| formula | symmetry | functional | mean electron effective mass [electron masses] |
|---|---|---|---|
| BiS2 | #12 | r²SCAN+D4 | 0.55 |
| TeO2 | #113 | r²SCAN | 1.30 |
| In2ZnSe4 | #186 | r²SCAN | 0.11 |
| InAg3Se2I2 | #115 | r²SCAN+rVV10 | 0.15 |
| LuScN2 | P4/mmm | r²SCAN | 0.21 |
| CdSrGeO4 | #82 | r²SCAN | 0.38 |
| AuK | #225 | r²SCAN | 0.36 |
| SiTeSe | I212121 | r²SCAN+rVV10 | 0.51 |
| ZrSe2 | #164 | r²SCAN | 0.48 |
| SnMnCs2Cl6 | #123 | r²SCAN+rVV10 | 0.63 |
| 2H-MoSeS | #186 | r²SCAN | 0.77 |
| In3CuS5 | #21 | r²SCAN | 0.20 |